Computed values

harmonic transition-state theory on r2SCAN+rVV10//rev-vdW-DF2 run on elementary step CH₂C(OH)CHCO* + * → CH₂C(O)CHCO* + H* on Ru(0001) (remark: the same calculation in rev-vdW-DF2 missed its lab check on barriers) finished: lg(k_fwd/s⁻¹) at 200 °C = 9.1, lg(k_fwd/s⁻¹) at 300 °C = 9.7, lg(k_fwd/s⁻¹) at 400 °C = 10.2, log10 of the reverse rate constant in s⁻¹ at 300 °C, per site at unit coverages = 3.6, log10 γ at 300 °C, γ = reaction probability per gas-surface collision = 0.0
harmonic transition-state theory on rev-vdW-DF2 run on elementary step SiHCl₃* + * → SiHCl₂* + Cl* on Mo(111) (remark: this method missed its lab check on barriers; it probably has a faster way to split; the saddle is mainly another motion than the bond's breaking) finished: lg(k_fwd/s⁻¹) at 200 °C = 10.1, lg(k_fwd/s⁻¹) at 300 °C = 10.5, lg(k_fwd/s⁻¹) at 400 °C = 10.8, log10 of the reverse rate constant in s⁻¹ at 300 °C, per site at unit coverages = -14.5, log10 γ at 300 °C, γ = reaction probability per gas-surface collision = -0.1